{"compound": "In6TeS5", "system": "sheet", "method": "HSEsol", "remark": "doubtful: it includes the strain energy of another functional's geometry", "mixing energy relative to isostructural InTe and InS sheets [meV/atom]": 8.772}
{"compound": "In2STe", "system": "freestanding sheet", "method": "r²SCAN+D3(BJ)", "remark": "doubtful: it includes the strain energy of another functional's geometry", "mixing energy relative to isostructural InTe and InS sheets [meV/atom]": 18.72}